crystal & symmetry & case & method & calculated band gap [eV] & experimental value \\
\hline
Cd2MgS2Te & P3m1, #156 & (0001) in-plane biaxial strain of +3% & hybrid DFT (HSE06) & 1.18 & - \\
rhombohedral Ni3Se2 & R32, #155 & - & BLYP & 0.00 & - \\
Lu4C2SSe & P-6m2 & on the lattice of Sc4C2SSe & hybrid DFT (HSE06) & 0.00 & - \\
CaO & - & (111) in-plane biaxial strain of -2% & LDA (VWN) & 3.42 & unstrained CaO (Fm-3m): band gap = 6.9 eV (direct, optical) \\
ordered GeS0.25Se0.25Te0.5 & R3m, #160 & (0001) in-plane biaxial strain of -1% & HSE12s & 0.34 & - \\
CuIn4AlTe8 & P-42m & - & hybrid DFT (HSE06) & 1.18 & - \\
F2LiMn3S4 & P-3m1, #164 & -1% strain applied along the [11-20] axis & hybrid DFT (HSE06) & 0.00 & - \\
Al4Ga3Sb7 & I-4m2, #119 & - & hybrid DFT (HSE06) & 1.37 & - \\
HfIn2 & P4/mmm & - & HSE03 & 0.00 & - \\
pseudowollastonite-type O3SiSr & - & (001) in-plane biaxial strain of +1.2% & DD-r2SCANH & 8.54 & - \\
Al3As5B2 & Imm2, #44 & fixed Al3B2P5 cell & r2SCANh & 0.95 & - \\
PdRb2S2 & Immm, #71 & - & hybrid DFT (HSE06) & 2.25 & - \\
BiLaMg2O6 & R-3, #148 & - & hybrid DFT (HSE06) & 3.66 & - \\
AlO3Si & P-31m, #162 & fixed InSiO3 cell & MS-PBEl & 2.93 & - \\
ordered Mg0.5Cd0.5O & R-3m, #166 & - & hybrid DFT (HSE06) & 2.93 & - \\
TaNb2HfN4 & Pmm2 & - & r2SCAN+SOC & 0.00 & - \\
ordered CaCuP0.5As0.5 & P-6m2, #187 & uniaxially strained by +1.6% along [1-100], zero transverse strain & hybrid DFT (HSE06) & 0.63 & - \\
B2PAs & P-4m2 & - & GLLB-SC & 1.59 & - \\
S2TeZn3 & Imm2, #44 & - & DFT (PBEsol) & 1.14 & - \\
ScInN2 & P4/nmm & - & SCAN & 0.88 & - \\
Ag2MgTe2 & P-3m1, #164 & - & SCAN & 0.84 & - \\
LuNbO8Si2 & I-4m2, #119 & - & hybrid DFT (HSE06) & 4.33 & - \\
CuPSiTi & P4/nmm, #129 & - & HISS+SOC & 0.00 & - \\
Cd3Hg3Se5Te & P3m1, #156 & (10-10) in-plane biaxial strain of -1.5% & r2SCAN+D4+SOC & 0.00 & - \\
Na2AgAuF8 & Fmmm & - & hybrid DFT (HSE06) & 2.95 & - \\
AuGeAs & R3m & on the lattice of AuSiAs & DFT (r2SCAN) & 0.55 & - \\
RaCaSeTe & R3m & - & DD-r2SCANH & 3.04 & - \\
ferroelectric LiNbO3 & - & (0001) in-plane biaxial strain of +2% & DFT (LDA) & 3.49 & unstrained LiNbO3 (R3c): optical gap = 3.7 eV (298 K) \\
ordered Sc0.25Al0.75N & Amm2, #38 & +2% equibiaxial strain in (010), other strain components zero & WC & 2.78 & - \\
La3O12Si2Y2 & C2/m, #12 & - & optB88-vdW & 0.00 & - \\
K4Na4SOSe2 & I4mm & - & DFT (LDA) & 1.60 & - \\
AgIrLa2 & P21/m, #11 & - & BEEF-vdW & 0.00 & - \\